Relaxed structures from a DFT study of an ordered monolayer of the thiol C8H18S (R-SH → RS* + ½ H2, R = octyl) on bare Cu(110)

They can include metastable forms, forms that only their symmetry keeps from distorting, and reference structures, such as a clean host or a free molecule. Many lattices were held, and may come from another functional. Learned potentials proposed many of the starting structures, and made any amorphous part.

A slab (8 C, 12 Cu, 17 H and 1 S atoms), relaxed in rev-vdW-DF2 with the first 4 atoms held:
38
Lattice="-2.5175 3.5603 0 -2.5175 -3.5603 0 0 0 36" pbc="T T F"
Cu -1.259 -1.78 1
Cu -1.259 1.78 1
Cu -2.518 0 2.259
Cu 0 0 2.259
Cu -3.772 -1.779 3.541
Cu -1.26 -1.78 3.555
Cu -2.513 0.025 4.847
Cu -2.515 3.537 4.853
Cu -3.718 -1.775 6.094
Cu -1.303 -1.78 6.13
Cu -2.517 0.097 7.401
Cu -2.522 3.466 7.422
S -2.204 1.768 8.934
H -2.023 -1.761 9.645
C -3.581 1.646 10.165
H -3.557 0.604 10.524
H -1.009 0.102 10.939
C -0.892 -0.931 11.316
H -2.382 2.554 11.717
H -2.917 -1.163 12.046
C -1.887 -1.206 12.447
H -1.748 -2.243 12.809
H -1.944 0.794 13.285
C -1.756 -0.241 13.627
H -0.71 -0.251 13.99
H -3.737 -0.561 14.431
C -2.689 -0.581 14.788
H -2.504 -1.623 15.11
H -2.741 1.395 15.679
C -2.547 0.351 15.991
H -1.498 0.333 16.344
H -4.52 0.023 16.798
C -3.472 -0.02 17.15
H -3.296 -1.073 17.432
H -3.49 1.931 18.134
C -3.309 0.871 18.38
H -2.289 0.798 18.791
H -4.012 0.586 19.179

A slab (8 C, 12 Cu, 17 H and 1 S atoms), relaxed in rev-vdW-DF2 with the first 4 atoms held:
38
Lattice="-2.5175 3.5603 0 -2.5175 -3.5603 0 0 0 36" pbc="T T F"
Cu -1.259 -1.78 1
Cu -1.259 1.78 1
Cu -2.518 0 2.259
Cu 0 0 2.259
Cu -3.773 -1.779 3.542
Cu -1.262 -1.78 3.556
Cu -2.518 0.024 4.846
Cu -2.52 3.537 4.852
Cu -3.725 -1.776 6.095
Cu -1.31 -1.781 6.128
Cu -2.531 0.097 7.399
Cu -2.538 3.463 7.419
S -2.274 1.767 8.938
H -2.112 -1.772 9.595
C -3.68 1.638 10.135
H -3.66 0.594 10.492
H -1.144 0.09 10.915
C -1.02 -0.942 11.291
H -2.515 2.556 11.705
H -3.052 -1.193 11.996
C -2.026 -1.23 12.408
H -1.884 -2.267 12.767
H -2.094 0.768 13.246
C -1.909 -0.268 13.589
H -0.866 -0.278 13.961
H -3.896 -0.585 14.383
C -2.85 -0.605 14.745
H -2.668 -1.646 15.072
H -2.902 1.375 15.625
C -2.71 0.332 15.944
H -1.66 0.316 16.296
H -4.683 0.017 16.755
C -3.635 -0.028 17.105
H -3.461 -1.08 17.394
H -3.647 1.93 18.076
C -3.464 0.872 18.328
H -2.44 0.801 18.732
H -4.161 0.592 19.134

A slab (8 C, 12 Cu, 17 H and 1 S atoms), relaxed in rev-vdW-DF2 with the first 4 atoms held:
38
Lattice="-2.5175 3.5603 0 -2.5175 -3.5603 0 0 0 36" pbc="T T F"
Cu -1.259 -1.78 1
Cu -1.259 1.78 1
Cu -2.518 0 2.259
Cu 0 0 2.259
Cu -3.776 1.779 3.544
Cu -3.775 -1.778 3.558
Cu -2.512 -0.004 4.853
Cu -0.004 -0.005 4.851
Cu -3.776 -1.772 6.127
Cu -3.776 1.748 6.1
Cu -5.02 0.011 7.404
Cu -2.537 0.01 7.413
S -1.251 -0.539 9.166
H -1.441 1.756 9.956
C -1.222 0.792 10.44
H -2.706 -2.727 10.822
H -3.234 0.493 11.142
C -2.21 0.483 11.557
H -2.037 -0.541 11.936
H -2.303 2.5 12.35
C -2.106 1.476 12.717
H -1.064 1.488 13.092
H -4.091 1.144 13.515
C -3.045 1.149 13.877
H -2.846 0.118 14.228
H -0.624 -0.415 14.714
C -2.914 2.116 15.053
H -1.857 2.138 15.383
H -2.343 -1.796 15.935
C -1.281 -1.798 16.247
H -3.584 0.724 16.565
H -1.343 0.177 17.123
C -1.095 -0.855 17.435
H -2.542 2.727 17.71
H -3.002 -1.232 18.433
C -1.923 -1.236 18.661
H -1.666 -2.247 19.017
H -1.754 -0.534 19.493

A slab (16 C, 30 Cu, 34 H and 2 S atoms), relaxed in rev-vdW-DF2 with the first 10 atoms held:
82
Lattice="-7.5525 7.1206 0 -2.5175 -3.5603 0 0 0 36" pbc="T T F"
Cu -3.776 -1.78 1
Cu -1.259 -1.78 1
Cu -6.294 1.78 1
Cu -3.776 1.78 1
Cu -6.294 5.34 1
Cu -5.035 0 2.259
Cu -2.518 0 2.259
Cu 0 0 2.259
Cu -7.553 3.56 2.259
Cu -5.035 3.56 2.259
Cu -3.778 1.782 3.548
Cu -8.811 5.338 3.545
Cu -3.775 -1.79 3.561
Cu -6.297 1.788 3.557
Cu -6.294 5.334 3.557
Cu -5.037 -0.005 4.815
Cu -2.523 -0.022 4.84
Cu -2.513 -3.554 4.85
Cu -7.55 3.555 4.861
Cu -5.04 3.565 4.866
Cu -3.827 -1.83 6.11
Cu -6.298 1.766 6.104
Cu -8.76 5.349 6.102
Cu -3.777 1.761 6.154
Cu -6.303 5.374 6.166
Cu -5.058 0.003 7.296
Cu -2.519 -3.482 7.435
Cu -2.572 -0.099 7.389
Cu -7.538 3.546 7.42
Cu -4.997 3.571 7.437
S -2.473 -1.75 8.942
S -6.259 3.1 9.226
H -2.357 1.588 9.308
H -6.792 5.432 9.687
C -4.014 -1.759 9.968
H -4.402 0.371 10.048
C -6.519 4.567 10.316
H -1.381 0.941 10.65
C -4.235 -0.473 10.749
H -8.525 3.978 10.822
H -5.548 4.795 10.786
H -3.827 2.746 11.102
H -3.325 -0.227 11.33
C -7.599 4.273 11.348
H -0.563 -0.77 11.602
C -5.432 -0.607 11.695
H -5.869 1.497 11.946
H -7.297 3.407 11.967
C -7.888 5.477 12.244
H -2.76 2.066 12.341
H -2.411 -2.116 12.624
C -5.66 0.616 12.584
H -6.98 5.748 12.815
H -5.217 3.749 13.039
H -4.728 0.85 13.134
C -1.501 -1.876 13.206
H -1.958 0.217 13.504
C -4.28 3.969 13.585
H -8.848 4.348 13.823
H -7.266 2.494 13.946
C -1.779 -0.685 14.123
H -4.067 3.062 14.185
H -3.877 -1.095 14.471
C -7.025 1.587 14.533
H -0.872 -0.464 14.718
H -6.561 4.672 15.011
C -2.965 -0.891 15.065
H -6.084 1.818 15.066
H -3.381 1.206 15.369
C -5.621 4.893 15.55
H -2.794 -1.797 15.678
C -3.214 0.303 15.987
H -8.618 3.423 15.977
H -5.383 3.978 16.124
H -5.33 -0.069 16.386
C -8.364 2.495 16.518
H -2.297 0.505 16.571
C -4.395 0.113 16.94
H -7.459 2.699 17.113
H -6.67 5.841 17.219
H -4.233 -0.75 17.607
H -4.547 1.003 17.573

A slab (16 C, 30 Cu, 34 H and 2 S atoms), relaxed in rev-vdW-DF2 with the first 10 atoms held:
82
Lattice="-7.5525 7.1206 0 -2.5175 -3.5603 0 0 0 36" pbc="T T F"
Cu -3.776 -1.78 1
Cu -1.259 -1.78 1
Cu -6.294 1.78 1
Cu -3.776 1.78 1
Cu -6.294 5.34 1
Cu -5.035 0 2.259
Cu -2.518 0 2.259
Cu 0 0 2.259
Cu -7.553 3.56 2.259
Cu -5.035 3.56 2.259
Cu -3.777 -1.778 3.516
Cu -8.805 5.34 3.549
Cu -6.299 1.783 3.567
Cu -3.781 1.783 3.552
Cu -6.288 5.328 3.565
Cu -5.045 -0.004 4.833
Cu -2.523 -0.002 4.833
Cu -10.049 3.565 4.818
Cu -7.539 3.547 4.864
Cu -5.046 3.561 4.888
Cu -3.784 -1.802 5.989
Cu -3.799 1.762 6.143
Cu -8.77 5.377 6.131
Cu -6.275 1.72 6.17
Cu -6.295 5.372 6.154
Cu -2.5 -3.462 7.353
Cu -5.022 -0.081 7.403
Cu -2.475 0.02 7.445
Cu -7.541 3.547 7.386
Cu -5.016 3.564 7.472
S -3.698 -1.482 8.737
S -6.346 3.406 9.301
H -6.417 5.835 9.389
H -7.956 5.095 9.903
C -6.858 5.036 10.009
H -3.793 1.093 10.254
C -3.615 -1.045 10.543
H -5.322 0.285 10.614
H -2.544 -1.061 10.809
C -4.247 0.298 10.877
H -4.11 -1.869 11.083
H -9.143 3.808 11.419
H -7.866 1.655 11.542
C -6.452 5.213 11.467
H -0.567 -0.589 11.852
C -7.022 6.524 12.016
H -6.814 4.361 12.072
H -4.267 2.769 12.21
C -4.061 0.614 12.365
H -2.977 0.62 12.602
H -5.764 1.929 12.615
C -4.675 1.939 12.817
H -4.489 -0.208 12.97
H -1.938 -1.759 13.409
C -9.265 3.211 13.499
H -8.172 3.23 13.676
H -3.427 -2.629 13.79
C -2.338 -2.607 13.998
H -7.135 5.922 14.094
H -4.645 4.356 14.244
C -4.424 2.2 14.304
H -3.331 2.209 14.49
H -6.125 3.489 14.668
C -5.029 3.5 14.832
H -4.818 1.351 14.894
H -2.387 -0.195 15.361
C -2.122 -2.336 15.487
H -3.865 -1.085 15.733
H -8.588 4.827 15.701
C -2.782 -1.039 15.957
H -2.513 -3.185 16.079
H -7.56 2.333 16.296
C -4.741 3.731 16.317
H -6.163 0.205 16.473
H -6.479 4.967 16.78
H -5.101 2.86 16.896
C -5.379 5.009 16.861
C -2.582 -0.76 17.445
H -1.51 -0.7 17.698
H -3.05 0.191 17.746
H -7.647 1.611 17.921
H -3.022 -1.561 18.061

A slab (16 C, 30 Cu, 34 H and 2 S atoms), relaxed in rev-vdW-DF2 with the first 10 atoms held:
82
Lattice="-7.5525 7.1206 0 -2.5175 -3.5603 0 0 0 36" pbc="T T F"
Cu -3.776 -1.78 1
Cu -1.259 -1.78 1
Cu -6.294 1.78 1
Cu -3.776 1.78 1
Cu -6.294 5.34 1
Cu -5.035 0 2.259
Cu -2.518 0 2.259
Cu 0 0 2.259
Cu -7.553 3.56 2.259
Cu -5.035 3.56 2.259
Cu -1.26 -1.781 3.541
Cu -3.779 1.784 3.549
Cu -3.778 -1.788 3.561
Cu -6.298 1.791 3.561
Cu -6.292 5.335 3.553
Cu -2.515 -3.553 4.836
Cu -5.039 0 4.814
Cu -2.529 -0.024 4.84
Cu -7.547 3.558 4.857
Cu -5.037 3.57 4.867
Cu -3.836 -1.832 6.105
Cu -6.292 1.779 6.114
Cu -8.762 5.348 6.091
Cu -3.785 1.77 6.156
Cu -6.296 5.387 6.153
Cu -5.058 0.011 7.297
Cu -2.523 -3.491 7.401
Cu -2.585 -0.112 7.395
Cu -7.513 3.561 7.414
Cu -4.992 3.591 7.448
S -2.586 -1.797 8.922
H -2.483 1.64 9.305
S -6.24 3.383 9.3
H -6.261 5.805 9.429
C -4.114 -1.879 9.962
H -7.78 5.076 10.012
C -6.681 5.005 10.061
H -4.358 0.228 10.415
H -1.522 0.715 10.488
C -4.216 -0.729 10.953
H -3.807 2.566 11.394
H -9.074 3.76 11.422
H -3.264 -0.642 11.512
H -7.631 1.691 11.538
C -6.217 5.185 11.502
C -2.845 2.602 11.942
H -7.956 6.38 11.943
H -6.515 4.314 12.115
C -6.856 6.464 12.058
H -2.715 1.605 12.407
H -5.645 1.086 12.605
C -5.427 0.095 13.047
H -1.908 -1.772 13.336
H -4.432 0.184 13.522
C -9.068 3.232 13.52
H -4.946 3.247 13.65
H -7.976 3.357 13.658
H -3.326 -2.735 13.76
C -2.243 -2.618 13.968
C -3.947 3.332 14.121
H -6.846 5.943 14.166
H -3.731 2.333 14.548
H -6.677 1.808 14.821
H -2.466 -0.143 15.177
C -6.522 0.801 15.25
C -2.059 -2.248 15.439
H -3.887 -1.106 15.593
H -6.072 4.004 15.746
H -8.533 5.002 15.661
C -2.813 -0.972 15.823
H -5.541 0.84 15.763
H -2.403 -3.085 16.077
C -5.102 4.072 16.274
H -4.931 3.073 16.715
H -7.907 2.559 16.978
C -2.652 -0.58 17.291
C -7.719 1.553 17.387
H -3.175 0.364 17.515
H -1.59 -0.448 17.554
H -3.065 -1.356 17.957
H -6.784 1.603 17.971
H -6.018 4.875 18.087

A slab (8 C, 18 Cu, 17 H and 1 S atoms), relaxed in rev-vdW-DF2 with the first 6 atoms held:
44
Lattice="-5.035 3.5603 0 -2.5175 -3.5603 0 0 0 36" pbc="T T F"
Cu -3.776 -1.78 1
Cu -1.259 -1.78 1
Cu -3.776 1.78 1
Cu -5.035 0 2.259
Cu -2.518 0 2.259
Cu 0 0 2.259
Cu -3.775 -1.776 3.552
Cu -1.259 -1.78 3.554
Cu -3.774 1.774 3.562
Cu -5.043 -0.006 4.844
Cu -2.51 0.009 4.849
Cu -5.032 3.555 4.831
Cu -3.731 -1.745 6.087
Cu -3.822 1.734 6.125
Cu -1.257 -1.778 6.192
Cu -2.527 -3.542 7.321
Cu -5.08 -0.107 7.412
Cu -2.496 0.069 7.444
S -4.9 -1.78 8.963
H -4.76 1.411 9.317
H -6.937 0.269 9.883
C -3.931 1.726 9.975
C -6.785 -0.516 10.655
H -3.768 0.923 10.715
H -1.347 -0.924 10.865
H -5.933 -0.182 11.276
C -0.494 -0.64 11.514
H -3.55 -2.108 11.553
H -5.397 2.09 12.234
C -3.36 -2.923 12.279
H -2.921 0.127 12.599
H -2.487 -2.605 12.879
H -5.127 -0.998 13.227
C -2.055 0.471 13.196
H -1.854 -0.34 13.924
C -4.954 -1.817 13.953
H -4.522 1.242 14.202
H -4.101 -1.492 14.577
C -3.678 1.58 14.831
H -6.793 0.12 14.873
H -3.5 0.766 15.558
C -4.076 2.854 15.576
H -4.986 2.7 16.178
H -5.792 -0.375 16.257

A slab (8 C, 18 Cu, 17 H and 1 S atoms), relaxed in rev-vdW-DF2 with the first 6 atoms held:
44
Lattice="-5.035 3.5603 0 -2.5175 -3.5603 0 0 0 36" pbc="T T F"
Cu -3.776 -1.78 1
Cu -1.259 -1.78 1
Cu -3.776 1.78 1
Cu -5.035 0 2.259
Cu -2.518 0 2.259
Cu 0 0 2.259
Cu -3.777 1.783 3.546
Cu -3.778 -1.78 3.553
Cu -6.291 1.778 3.554
Cu -5.038 -0.001 4.848
Cu -2.514 -0.004 4.82
Cu -7.547 0.004 4.856
Cu -3.773 -1.781 6.137
Cu -6.284 1.789 6.139
Cu -3.782 1.773 6.101
Cu -2.517 0.005 7.313
Cu -2.541 -3.508 7.437
Cu -5.004 -0.006 7.413
S -6.291 -0.544 9.17
H -2.012 -1.06 9.766
C -6.143 0.686 10.535
H -5.126 1.106 10.477
H -3.162 -2.152 10.57
C -2.133 -1.75 10.626
H -6.204 0.064 11.446
H -2.767 0.929 11.453
C -1.915 -1.007 11.95
H -0.871 -0.64 11.988
H -3.912 -0.208 12.181
C -2.867 0.153 12.237
H -2.001 -1.742 12.777
H -5.937 -0.823 13.278
C -2.61 0.758 13.621
H -4.077 -2.455 13.676
H -4.596 1.578 13.908
C -3.543 1.907 14.001
H -2.702 -0.044 14.381
H -6.608 0.892 15.097
C -5.817 -1.119 15.414
H -4.762 -0.799 15.504
H -0.248 -0.262 15.735
C -6.742 0.041 15.787
H -3.43 1.616 16.139
H -6.546 0.406 16.807

A slab (8 C, 18 Cu, 17 H and 1 S atoms), relaxed in rev-vdW-DF2 with the first 6 atoms held:
44
Lattice="-5.035 3.5603 0 -2.5175 -3.5603 0 0 0 36" pbc="T T F"
Cu -3.776 -1.78 1
Cu -1.259 -1.78 1
Cu -3.776 1.78 1
Cu -5.035 0 2.259
Cu -2.518 0 2.259
Cu 0 0 2.259
Cu -3.778 1.779 3.543
Cu -3.779 -1.776 3.566
Cu -6.289 1.779 3.556
Cu -2.518 -3.552 4.839
Cu -5.04 -0.009 4.848
Cu -2.51 0 4.841
Cu -3.737 -1.751 6.139
Cu -3.817 1.749 6.058
Cu -1.263 -1.767 6.197
Cu -5.047 -0.045 7.422
Cu -2.474 0.074 7.431
Cu -5.026 3.555 7.356
S -2.988 1.791 8.852
H -3.289 -1.635 9.846
C -4.305 -1.699 10.271
H -4.526 0.414 10.598
H -1.884 0.896 10.798
H -4.251 2.909 11.107
C -4.61 -0.518 11.186
C -5.975 -0.573 11.874
H -3.816 -0.477 11.959
H -6.255 1.555 12.127
H -3.526 2.065 12.482
H -0.842 0.438 12.829
C -6.244 0.645 12.758
C -2.518 -3.01 13.541
H -5.404 0.779 13.467
H -2.727 -0.878 13.865
H -5.032 3.185 14.149
H -2.423 1.601 14.378
C -2.789 -1.812 14.454
C -4.15 -1.884 15.148
H -1.989 -1.743 15.216
H -4.42 0.256 15.506
H -1.691 0.741 15.732
C -4.447 -0.695 16.063
H -5.444 -0.786 16.524
H -3.707 -0.623 16.877
